According to HSE06@PBE, a sheet of Ga2TeSe in R3m (4 layers) (remark: doubtful) has an IP of 4.6 eV.

At the HSE06@PBE level, the Zn₃SSe₂ (100) surface in Cmc2₁, No. 36 (11.7 Å thick film) shows an IP of 6.6 eV.

According to HSE06@PBE, the (010) surface of Al5P3As2 in Imm2 (9.8 Å film) has an IP of 6.1 eV.

According to LDA, the (110) surface of Si2N2O in Cmc21 (14.0 Å film) has an IP of 7.0 eV.